Simulation summary

At the DFT-PBE level, a freestanding sheet of GeSSe (remark: doubtful: the smearing may have much effect on the result) shows a mean in-plane Young's modulus of the sheet of 59.56 N/m.
At the PET-OMat-S (machine-learned potential) level, a freestanding sheet of BiSbSe2Te shows a mean in-plane Young's modulus of the sheet of 45.86 N/m.
According to DFT-PBE, a freestanding sheet of HfSSe has a mean in-plane Young's modulus of the sheet of 72.08 N/m.
At the r2SCAN+SOC level, a freestanding sheet of WS2 shows a mean in-plane Young's modulus of the sheet of 148.0 N/m.
At the DFT-PBEsol level, a freestanding sheet of InSe shows a mean in-plane Young's modulus of the sheet of 24.43 N/m.
At the DFT (LDA) level, a freestanding sheet of InS shows a mean in-plane Young's modulus of the sheet of 60.63 N/m.
At the PET-OMat-S (machine-learned potential) level, a freestanding sheet of PbSb2Te4 shows a mean in-plane Young's modulus of the sheet of 55.03 N/m.
At the DFT-PBE level, a sheet of SnS2 shows a mean in-plane Young's modulus of the sheet of 65.41 N/m.